Calculated properties

HfSSe (space group P2) by LDA => bulk modulus 25 GPa
AlInAsSb (space group P4/mmm, tetragonal) by r²SCAN => bulk modulus 69 GPa